DFT results

(010)-oriented CdCu₂GeSeTe₃ surface in No. 8, 4.3 Å film; DFT-HSE06; calculated band gap 1.9 eV
barium ruthenium arsenide BaRu₂As₂, (101)-oriented slab, about 8 Å thick (on the ordered crystal's own axes); DFT-PBEsol; calculated band gap 0.0 eV
cesium scandium cobalt bromide Cs₂ScCoBr₆ in No. 164; DFT-HSE06; calculated band gap 2.0 eV
(001)-oriented ordered In₀.₅Al₀.₅Se surface in No. 15, 12.3 Å film; DFT-r2SCAN; calculated band gap 1.3 eV
palladium gold telluride Pd₈Au₂Te in No. 12, (110)-oriented surface, 3.9 Å film; DFT-r2SCAN; calculated band gap 0.0 eV
potassium hexachlorotechnetate(IV) (K₂TcCl₆), (111)-oriented slab, about 11 Å thick, with Rb for the outermost K; DFT-HSE06; calculated band gap 0.0 eV
BCCr₄ in No. 43; DFT-r2SCAN; calculated band gap 0.0 eV
Sc₆ZnAl₅ intermetallic in No. 65, (010)-oriented surface, 7.1 Å film; DFT-HSE06; calculated band gap 0.0 eV